1. Ti$_3$ZnAl$_2$ (1 1 0) (#123), 7.9 Å film: DFT (PBEsol) surface energy σ 1.86 J/m^2